Crystal  Space group  System  Theory  Remark  Result
hydroxylated hexagonal La2O3(0001), with 10.0 OH per nm²  -  Cl atom (in Cl3Ti; bonded to Ti, and to La of the surface; accepting 2 H bonds from O; one of 2 alike) of the adsorbed product of the step O-H* + TiCl4 → O-TiCl3* + HCl, coverage 0.83 per nm²  r2SCAN ΔSCF on r2SCAN+rVV10 geometries  its lab check passed, but had no case like this; one of several forms of this termination; the surface is metastable, as it has a lower form; the product may have lower forms; a little less sure, as it converged slowly  core-level Cl 2p3/2 binding energy (from the vacuum level of the adsorbate-free surface, calibrated to one measured line) 202.03 eV
clean α-Al2O3(0001) surface  -  Cl atom (bonded to Ga, and to Al of the surface; one of 3 alike) of intact adsorbed GaCl3, adsorbed at an areal density of 0.73/nm²  r2SCAN+rVV10  -  bond length Cl-Ga 2.39 Å; bond length Cl-Al (to the surface) 2.27 Å; height above the adsorbate-free surface's top heavy atom 2.5 Å
Ca-substituted polar orthorhombic ZrO2 with Ca on 3.12% of cation sites, having compensating vacancies on 1.56% and uncompensated vacancies on 3.12% of its O sites  -  stress-free, single Zr31CaO61 special quasirandom structure, collective polarization reversal through the nonpolar tetragonal intermediate  PBEsol  the same calculation in r2SCAN+rVV10 missed its lab check; real films switch at far lower fields  intrinsic coercive field from the path's steepest slope (forward) 7.0 MV/cm; intrinsic coercive field from the path's steepest slope (backward) 5.3 MV/cm
a free-standing (001) film of 6 cation layers cut from polar orthorhombic (Pca21) ZrO2  -  polar axis c, 1×2 cell, with 2 × (OH⁻ added on the positive face and H⁺ added on the negative face), doped with 1 La for Zr and 1 interstitial H per 53 Å² cell, dopants in the outermost cation layer at the polarization's negative face  r2SCAN+rVV10  not checked against measurements; sensitive to the arrangement of H; the k-mesh can miss a band edge  ionisation energy (polarization's positive face) 6.73 eV; ionisation energy (polarization's negative face) 5.44 eV; electron affinity (polarization's positive face) 2.64 eV; electron affinity (polarization's negative face) 1.35 eV; computed band gap (counting any surface states) 4.09 eV
Hf(CH3OH)(MeCp)2(NH2) adsorbed on Hf/N-terminated HfN(100)  -  -  rev-vdW-DF2  this method missed its lab check; some starts fell apart, so it may be short-lived  formation energy (against Hf(s), CH4(g), H2O(g), NH3(g) and H2(g)) 8.98 eV
fluorine-terminated m-HfO2(-111) with a F surface density of 18.3 nm⁻²  -  reaction Hf* + 4 F* + 2 CH3CN(g) → Hf vacancy + HfF4(CH3CN)2(g) at a top Hf atom (originally bonded to 6 F; already out on the surface, 6.3 Å from its lattice site), rebuilt surface geometry, in-plane cell area 1.31 nm²  RPBE//r2SCAN+rVV10  not checked against measurements; the surface has many rebuilt forms, and lower ones may exist; the surface is metastable, as it has a lower form  overall reaction energy per atom removed 0.22 eV
amorphous InGaZnO4 with a surface OH density of 6.9 nm⁻²  -  surface O atom (bonded to Ga, and to Ti of the adsorbate; 0.5 Å below the adsorbate-free surface's top heavy atom) beside the adsorbed product of the step O-Ti(OiPr)3* + H2O → O-Ti(OH)(OiPr)2* + iPrOH (earlier: Ti(OiPr)4 binds at O-H and loses OiPr as iPrOH), adsorbed at an areal density of 0.86/nm²  r2SCAN+rVV10  one small patch, and a learned potential made the glass; the surface is metastable, as it has a lower form; the product may have lower forms  bond length O-Ga 1.85 Å; bond length O-Ti (to the adsorbate) 1.78 Å
reaction Ru(acac)3* → Ru(CH3C(O)CHC(CH2)O)(acac)2* + H* on Ru(10-15) precovered with 5.9 O per nm²  -  1.69 nm² cell, acac: acetylacetonate  rev-vdW-DF2  this method missed its lab check on clean surfaces' barriers; the layer rearranges into a higher form than its reference, and a lower one may exist; the search may have missed a lower arrangement of the layer  activation barrier from the adsorbed reactant 0.37 eV; energy of the transition state relative to the gas-phase reactant -2.79 eV; energy of the transition state less that on the clean surface, both relative to the gas 2.36 eV
the aqueous cleavage of the Si-N bond of SiF3-N(SiH3)2 (a cluster model of silicon nitride) by HF with acetic acid  -  3 further explicit waters, etchant at 1 mol/L, its parts already together, an alternative to the lowest path found, associative path  ωB97M-V/SMD//B3LYP-D4  this method missed its lab check; ωB97M-V's Si-N barriers are far below those from measured etch rates  Gibbs energy barrier at 25 °C (largest rise from the reactants or any minimum reached first) 30.5 kJ/mol
transition state of the gas-phase protolysis Si(CH3)2(N(CH3)2)(OCH3) + CH3OH → Si(CH3)(N(CH3)2)(OCH3)2 + CH4  -  singlet pathway  ωB97X-D3(BJ)  -  magnitude of the imaginary frequency 921 cm-1; total Hirshfeld charge on the first reactant's atoms -0.13 e
Ta at the Σ17 (410)[001] symmetric tilt grain boundary in fcc Cu  -  one solute atom per 0.79 nm²  r2SCAN  only its sign was checked against measurements  Rice-Wang change in the work of separation per solute atom (negative if embrittling) (solute left where the cleavage finds it) 1.65 eV; change in the work of separation per area (solute left where the cleavage finds it) 0.33 J/m²
magnesium oxide  -  (Ga_Mg–N_O) defect complex, charge +1, spin 1/2, about C2v symmetry, nucleus: O with 6 Mg at 2.10 to 2.14 Å, 2.92 Å from the atom with the most spin, mean of 2 alike  r2SCAN on HSE06 geometries  -  quadrupole coupling eQVzz/h of ¹⁷O -1.01 MHz; net spin on the atom (in its Voronoi cell) 0.055 electrons
aqueous cleavage of the Si-Ge bond of Si(OH)2-Ge on an edge of a ten-atom cage cut from silicon and capped with H, as on a (100) face, with Si elsewhere (a cluster model of SiGe) by OH⁻  -  3 added explicit waters, c(etchant) = 1 mol/L, along the associative path  ωB97M-V/SMD//B3LYP-D4  this method missed its lab check  Gibbs energy of the reactant complex relative to the separated reactants (25 °C) -25.1 kJ/mol; Gibbs energy of the first transition state relative to the separated reactants (Si-O forms, 25 °C) 35.2 kJ/mol; Gibbs energy of the first intermediate relative to the separated reactants (adduct, 25 °C) -11.2 kJ/mol; Gibbs energy of the second intermediate relative to the separated reactants (with the bond broken and a new group on the center, 25 °C) -60.1 kJ/mol; Gibbs energy of the third transition state relative to the separated reactants (H transfer, 25 °C) -29.8 kJ/mol; Gibbs energy of the product complex relative to the separated reactants (25 °C) -95.5 kJ/mol
α-quartz silica  P3_221  Re_Si center, charge +2, spin 1/2, about C2 symmetry, nucleus: O with 1 Si at 1.72 Å and 1 Re at 1.77 Å, 1.77 Å from the atom with the most spin, mean of 2 alike  HSE06  -  isotropic ¹⁷O hyperfine coupling a -3.31 MHz; axial ¹⁷O hyperfine coupling b (A∥ = a + 2b) -13.7 MHz; quadrupole coupling eQVzz/h of ¹⁷O -4.17 MHz; field-gradient asymmetry η 0.27; net spin on the atom (in its Voronoi cell) 0.066 electrons; net s spin on the atom (in its PAW sphere) 0.001 electrons
HfSiO4  I41/amd  La on Hf's site next to P on Si's site, charge +1, spin 1/2, about C2v symmetry, nucleus: O with 1 Si at 1.62 Å, 1 Hf at 2.20 Å and 1 La at 2.29 Å, 2.64 Å from the atom with the most spin, mean of 2 alike  HSE06  -  isotropic ¹⁷O hyperfine coupling a -18.1 MHz; axial ¹⁷O hyperfine coupling b (A∥ = a + 2b) -27.5 MHz; quadrupole coupling eQVzz/h of ¹⁷O 4.08 MHz; field-gradient asymmetry η 0.30; net spin on the atom (in its Voronoi cell) 0.162 electrons; net s spin on the atom (in its PAW sphere) 0.003 electrons
Br-terminated Si(100)-(2×1), one Br per dimer atom, after substituting F for 3.4 Br per nm²  -  surface area of 1.18 nm² per cell  HSE06//r2SCAN+rVV10  r2SCAN+rVV10 missed its lab check on level shifts  highest occupied level of the slab's upper half (relative to vacuum) -6.60 eV; lowest unoccupied level of the slab's upper half (relative to vacuum) -4.90 eV
CF3C(O)CC(CF3)O adsorbed on Al/Cu-terminated θ-CuAl2(101)  -  -  RPBE//rev-vdW-DF2  the same calculation in rev-vdW-DF2 missed its lab check  formation energy (against H2O(g), CH4(g), HF(g) and H2(g)) 11.56 eV
clean W(110)  -  one impact of a neutral 50 eV Ar atom, projectile launched 75° from the normal, aimed to miss one top-layer tungsten atom by 1.83 Å and another by 1.43 Å, 0 K substrate, taken when the projectile feels the strongest force  r2SCAN  not checked against measurements; one trajectory, not a mean  potential energy (relative to the slab at rest and the projectile far away) 3.70 eV
rutile GeO2 (P42/mnm) with Nb at 6.25% of the Ge positions and a dopant density of 2.2 × 10²¹ /cm³  -  neutral dopants arranged periodically, fixed undoped r2SCAN cell, without spin-orbit interaction  LAK on r2SCAN geometries  not checked against measurements  shift of the valence band edge on doping (aligned at the host's cores) -0.032 eV; spectral weight kept by the valence band edge 99 %; share of the valence band edge on Nb 0.1 %; spin splitting of the valence band edge (minority minus majority) -0.002 eV; shift of the conduction band edge on doping (aligned at the host's cores) 0.303 eV; spectral weight kept by the conduction band edge 90 %
intermediate IM2 in the Si-O bond-breaking reaction of OH⁻(aq) with the SiO2 model cluster Si(OH)F2-OSiH3  -  4 further explicit waters, etchant at 1 mol/L, associative path; at this point: adduct  B3LYP-D4/C-PCM  -  Si-O distance (bond to the leaving group) 1.688 Å
dissociation of adsorbed RhCl3 into adsorbed RhCl2 and Cl on CH3-precovered Al/Rh-terminated RhAl(110) (7.9 CH3/nm²)  -  in-plane cell area 1.01 nm²  RPBE//rev-vdW-DF2  any barrier to entering the layer is left out  energy of the transition state relative to the gas-phase reactant 0.95 eV
reaction Ti(N(CH3)2)3(Cp)* + H* → Ti(N(CH3)2)3* + CpH* on Si-terminated C54-TiSi2(111) precovered with 13.2 H per nm²  -  in-plane cell area 1.82 nm²  optB88-vdW//rev-vdW-DF2  the same calculation in rev-vdW-DF2 missed its lab check on clean surfaces' barriers; the layer has a lower arrangement that the search missed; the surface itself rearranges; the layer rearranges into a lower form than its reference; the search may have missed a lower arrangement of the layer; may include a further rebuilding of the surface; the clean surface's value is doubtful; the barrier may be too low, as DFT didn't follow the whole path; only an estimate, as no saddle converged; it binds differently on the clean surface; the clean surface's cell may differ in width  energy of the transition state less that on the clean surface, both relative to the gas -0.13 eV
wurtzite GaN  P63mc  Cr on Ga's site, neutral, 3 unpaired electrons  PBEsol  from a small supercell, whose images affect the defect strongly; the force constants are rough; sensitive to a small gap between the defect's levels  stretching force constant between Cr and N (the nearest N) 8.0 eV/Å²; stretching force constant between Cr and N (the 2nd nearest N) 8.8 eV/Å²; stretching force constant between Cr and N (the 3rd nearest N) 8.0 eV/Å²; stretching force constant between Cr and N (the 4th nearest N) 6.1 eV/Å²
amorphous HfO2 with a surface OH density of 6.7 nm⁻²  -  C atom (bonded to N and 3 C) of intact adsorbed tBuNH2, adsorbed at an areal density of 0.84/nm²  r2SCAN ΔSCF on r2SCAN+rVV10 geometries  its lab check passed, but had no case like this; one small patch, and a learned potential made the glass  core-level C 1s binding energy (from the vacuum level of the adsorbate-free surface, calibrated to one measured line) 291.02 eV
extra K atom on the surface of free-standing pentagonal monolayer PdSe2  -  -  r2SCAN+rVV10  -  most stable charge with Fermi level in mid gap 1 e
reaction of F⁻ with Si(OH)3-CF3 in water that breaks the Si-C bond (cluster model of an as-made or post-plasma low-k film)  -  3 added explicit waters, c(etchant) = 1 mol/L, along the associative path  PBE0-D3(BJ)/SMD//B3LYP-D4  this method missed its lab check  Gibbs energy barrier at 25 °C (largest rise from the reactants or any minimum reached first) 70.1 kJ/mol; log10 of the Eyring rate per bond in s⁻¹ (25 °C, 1 mol/L of etchant) 0.5
gaseous Ga(OEt)  -  name: ethoxogallium  binary-encounter-Bethe (BEB) theory on G0W0 levels//ωB97X-D3(BJ)  not checked against measurements  total electron-impact ionization cross section at 70 eV 11.0 Å²; total electron-impact ionization cross section at 100 eV 10.8 Å²; total electron-impact ionization cross section at 200 eV 8.92 Å²; total electron-impact ionization cross section at 500 eV 5.53 Å²; total electron-impact ionization cross section at 1000 eV 3.47 Å²
TiSi  Pnma  Ta on Ti's site, rich limits set by the pure elements or spontaneous vacancies, ignoring other compounds  optB86b-vdW on r2SCAN geometries  not checked against measurements  solution energy (Ti-rich, Ta from bulk Ta) 0.55 eV; solution energy (Si-rich, Ta from bulk Ta) -1.00 eV
bare (10-10)-oriented AlN surface  -  ordered monolayer of the carboxylic acid C7H5F9O2 (R-COOH → RCOO* + H*, R = 1H,1H,2H,2H-perfluorohexyl, H* on a surface anion), 2.16 molecules/nm², 1 per cell  rev-vdW-DF2  -  number of gauche bonds in the tails 0 per cell; mean number of bonds to the surface 2 per molecule; mean bond length from the molecule's O to the surface's Al 1.88 Å
tetragonal (P42/nmc) HfO2 with La on 6.25% of the cation sites and compensating vacancies on 1.56% of the O sites  -  clamped to the polar phase's (111) plane at +3% biaxial strain, in its own lowest orientation, one quasi-random Hf30La2O63 cell  r2SCAN  not checked against measurements; the tetragonal cell is distorted, and is tetragonal only on average  mean optical permittivity 4.60
amorphous In-Zn oxide (In:Zn = 5:1)  -  O atom (bonded to 3 In; 3.05 Å from the defect) at interstitial H (charge -1; as H on metal; nearest metals In at 1.8 Å, In at 2.3 Å, In at 2.4 Å, In at 3.6 Å and In at 3.7 Å)  HSE06 on r2SCAN geometries  such values missed their lab check; a learned potential made the glass; usually not the lowest form at this charge; includes a lasting rearrangement of the glass  quadrupole coupling C_Q of ¹⁷O 5.19 MHz
amorphous indium gallium zinc oxide with an atomic ratio of In:Ga:Zn = 3:2:1  -  O atom (bonded to 2 In and 2 Ga; 3.99 Å from the defect) at an O vacancy (charge 0; the missing O was bonded to 2 In and 2 Ga; nearest metals Ga at 1.7 Å, Ga at 1.8 Å, In at 2.0 Å, In at 2.4 Å and In at 3.5 Å)  r2SCAN  such values missed their lab check; a learned potential made the glass; includes a lasting rearrangement of the glass  quadrupole coupling C_Q of ¹⁷O -2.69 MHz; field-gradient asymmetry η 0.47